crystal & case & method & In–As distance to the leaving group [angstrom] \\
\hline
the intermediate in the aqueous oxidation of the In-As bond of In(OH)2(H2O)-AsH2 (a cluster model of InAs) by H2O2 & 3 further explicit waters, etchant at 1 mol/L, multistep oxidation; at this point: with the bond whole and no new group other than water on the metal after the oxidant has split & B3LYP-D4/C-PCM & 2.839 \\